Calculated properties

r²SCAN run on Na4TeO5 (P-1) finished: mass density = 4.10 g/cc, decomposition energy ΔEd (compound minus competing phases) = -82 meV per atom, cohesion energy = 3.78 eV per atom
r2SCAN+rVV10 run on orthorhombic RbCdAuS2 (Pcca, #54) (remark: the crystal is unstable) finished: S release energy relative to solid S = 0.57 eV per S atom
the learned potential PET-OMATPES, at its own relaxed structure and not DFT's run on TlFe4S4 (I4/mmm) finished: MLIP-relaxed volume = 16.91 Å³ per atom, formation energy E_f from a purely MLIP-based relaxation = -0.369 eV per atom, energy above the hull after geometry optimization with a machine-learning force field alone = 67 meV per atom
GGA-PBE run on tetragonal YbAu4 (I4/m, #87) finished: enthalpy of formation = -0.49 eV per atom